First-principles data

We ran rev-vdW-DF2//r2SCAN+rVV10 on GaCl3 adsorbed on a full inhibitor layer of aniline (bound by aniline + OH* → C6H6N* + H2O; 4.2 per nm²) on amorphous HfO2 with 6.7 OH/nm² (A = 1.19 nm² per cell) (remark: not checked against measurements; one patch of a glass that a learned potential made) and found that its molecular adsorption energy, E(surface + molecule) − E(surface) − E(molecule) is -0.96 eV.
We ran r2SCAN+rVV10 on (1,3-cyclohexadiene)(p-cymene)ruthenium adsorbed on a full inhibitor layer of acetylacetone (enol) (bound by Hacac → C5H7O2* + ½ H2; 3.4 per nm²), less one molecule per cell, on clean TiN(100) (A = 1.78 nm² per cell) (remark: its electronic state is in doubt) and found that its closest H···H contact between the adsorbed molecule and the inhibitor layer is 2.08 Å, its height of the precursor Ru atom above the topmost heavy atom of the undisturbed layer is 3.3 Å and its net QTAIM (Bader) charge of the adsorbed species is 0.00 e.
We ran transition-state theory on r2SCAN+rVV10 on the reaction [C4H9O3P]H* + Ru(EtCp)(dmpd) → [C4H9O3P]Ru(EtCp)* + Hdmpd (Ru(EtCp)(dmpd) = (2,4-dimethylpentadienyl)(ethylcyclopentadienyl)ruthenium) at a full inhibitor layer of butylphosphonic acid (bound by BuPO3H2 + OH* → PC4H10O3* + H2O; 0.7 per nm²) on methylated a-SiO2 representing SiOCH, with surface densities of 2.8 nm⁻² for Si-CH3 and 1.4 nm⁻² for OH (1.45 nm² supercell, gas pressure 10 Pa) (remark: not checked against measurements; from a constrained structure, not a true saddle; one patch of a glass that a learned potential made; the slab may have a lower form; the top may be a constrained point on the way into the layer; with estimated vibrations) and found that its log₁₀ of the net reaction rate per surface site (s⁻¹) at 150 °C, side reactions ignored is -11.0, its log₁₀ of the net reaction rate per surface site (s⁻¹) at 250 °C, side reactions ignored is -9.1 and its log₁₀ of the net reaction rate per surface site (s⁻¹) at 350 °C, side reactions ignored is -7.8.
When the reaction [C2H3O2]* + HfCp(OMe)3 → OMe* + [C2H3O2]Hf(C5H5)(OMe)2* (HfCp(OMe)3 = (cyclopentadienyl)trimethoxohafnium) at a full inhibitor layer of acetic acid (bound by AcOH → C2H3O2* + ½ H2; 6.7 per nm²) on clean Cu(111) (1.48 nm² supercell, gas pressure 10 Pa) is calculated with transition-state theory on optB88-vdW//r2SCAN+rVV10 (remark: not checked against measurements; a higher saddle may lie on the way; a product has no bond to the surface, and might desorb; a surface atom is drawn up, over an unknown barrier; from a constrained structure, not a true saddle; the product can fall back, so it assumes a further step that takes 1 s; with estimated vibrations), the log₁₀ of the net reaction rate per surface site (s⁻¹) at 150 °C, side reactions ignored is -28.4, the log₁₀ of the net reaction rate per surface site (s⁻¹) at 250 °C, side reactions ignored is -26.1 and the log₁₀ of the net reaction rate per surface site (s⁻¹) at 350 °C, side reactions ignored is -24.6.
When the reaction HfCp2Cl2 → C10H9Cl2Hf* + H* (by C-H scission; HfCp2Cl2 = dichlorobis(cyclopentadienyl)hafnium) at a full inhibitor layer of aniline (bound by aniline → C6H6N* + ½ H2; 2.7 per nm²), less one molecule per cell, on clean W(110) (1.48 nm² supercell, gas pressure 10 Pa) is calculated with transition-state theory on optB88-vdW//r2SCAN+rVV10 (remark: not checked against measurements; assumes that the H is carried off; with estimated vibrations), the log₁₀ of the net reaction rate per surface site (s⁻¹) at 150 °C, side reactions ignored is 4.1, the log₁₀ of the net reaction rate per surface site (s⁻¹) at 250 °C, side reactions ignored is 4.1 and the log₁₀ of the net reaction rate per surface site (s⁻¹) at 350 °C, side reactions ignored is 3.9.
When the reaction Ru(dmbd)(CO)3 → Ru(dmbd)(CO)2* + CO* (Ru(dmbd)(CO)3 = tricarbonyl(2,3-dimethylbutadiene)ruthenium) on Ru(0001)-(1×1)-H with H in fcc sites (1.01 nm² supercell, gas pressure 10 Pa) is calculated with transition-state theory on optB88-vdW//r2SCAN+rVV10 (remark: r2SCAN+rVV10 missed its lab check on sticking probabilities; another reaction may be faster; the product can fall back, so it assumes a further step that takes 1 s; the saddle may be that of another motion; with estimated vibrations), the log₁₀ of the net reaction rate per surface site (s⁻¹) at 150 °C, side reactions ignored is -8.5, the log₁₀ of the net reaction rate per surface site (s⁻¹) at 250 °C, side reactions ignored is -9.2, the log₁₀ of the net reaction rate per surface site (s⁻¹) at 350 °C, side reactions ignored is -9.6 and the log₁₀ of the net reaction rate per surface site (s⁻¹) at 450 °C, side reactions ignored is -9.8.